Si3Ti5 (#193), 0.2 atomic percent excess silicon | RPBE + transition-state theory with r²SCAN vibrations (remark: the same calculation in r2SCAN missed its lab check on diffusion in compounds; a lower path may exist) | Ea(Ti, ∥ c, 300 °C) for net transport, non-tracer: 3.13 eV | log₁₀ of the c-axis Ti diffusivity for net mass transport (not the tracer diffusivity) in cm²/s at 100 °C: -44.4 | log₁₀ of the c-axis Ti diffusivity for net mass transport (not the tracer diffusivity) in cm²/s at 300 °C: -29.6 | log₁₀ of the c-axis Ti diffusivity for net mass transport (not the tracer diffusivity) in cm²/s at 400 °C: -25.5
Al2Ti (#65), Al-rich by 0.2 at.%, lattice parameter a smaller than b | RPBE + transition-state theory with r²SCAN vibrations (remark: the same calculation in r2SCAN missed its lab check on diffusion in compounds; a lower path may exist) | Ea(Ti, ∥ c, 300 °C) for net transport, non-tracer: 3.15 eV | log₁₀ of the c-axis Ti diffusivity for net mass transport (not the tracer diffusivity) in cm²/s at 100 °C: -45.4 | log₁₀ of the c-axis Ti diffusivity for net mass transport (not the tracer diffusivity) in cm²/s at 300 °C: -30.7 | log₁₀ of the c-axis Ti diffusivity for net mass transport (not the tracer diffusivity) in cm²/s at 400 °C: -26.5
Al3Ti (#139), D0_22 structure, 0.2 at.% excess Ti | RPBE + transition-state theory with r²SCAN vibrations (remark: the same calculation in r2SCAN missed its lab check on diffusion in compounds) | local Arrhenius slope −kB ∂ln D/∂(1/T) at 300 °C for net-transport, non-tracer D of Ti within the basal plane: 2.79 eV | log10 of the mass-transport (not tracer) diffusion coefficient of Ti in cm²/s at 100 °C in the basal plane: -41.0 | log10 of the mass-transport (not tracer) diffusion coefficient of Ti in cm²/s at 300 °C in the basal plane: -27.8 | log10 of the mass-transport (not tracer) diffusion coefficient of Ti in cm²/s at 400 °C in the basal plane: -24.2
Si2Ti (#63), 0.2 atomic percent excess silicon | r²SCAN + transition-state theory with r²SCAN vibrations (remark: this method missed its lab check on diffusion in compounds; leaves out a mechanism that could be faster; a lower path may exist) | -d ln D/d(1/kBT) at 300 °C, D being the net-transport (not tracer) diffusivity of Ti along a: 3.75 eV | log10 of the mass-transport (non-tracer) diffusion coefficient of Ti along the a axis in cm²/s at 100 °C: -51.2 | log10 of the mass-transport (non-tracer) diffusion coefficient of Ti along the a axis in cm²/s at 300 °C: -33.6 | log10 of the mass-transport (non-tracer) diffusion coefficient of Ti along the a axis in cm²/s at 400 °C: -28.7 | Arrhenius prefactor of the a-axis net-transport (non-tracer) diffusivity of Ti: 0.3 cm²/s | activation volume ΔV* of the net-transport diffusion coefficient of Ti along a (not the tracer coefficient): 1.24 atomic volumes
TiSi (Pnma), 0.2 at.% excess Ti | PBEsol + transition-state theory with r²SCAN vibrations (remark: the same calculation in r2SCAN missed its lab check on diffusion in compounds; leaves out a mechanism that could be faster; a lower path may exist) | -d ln D/d(1/kBT) at 300 °C, D being the net-transport (not tracer) diffusivity of Ti along a: 2.93 eV | log10 of the mass-transport (non-tracer) diffusion coefficient of Ti along the a axis in cm²/s at 100 °C: -43.9 | log10 of the mass-transport (non-tracer) diffusion coefficient of Ti along the a axis in cm²/s at 300 °C: -30.0 | log10 of the mass-transport (non-tracer) diffusion coefficient of Ti along the a axis in cm²/s at 400 °C: -26.2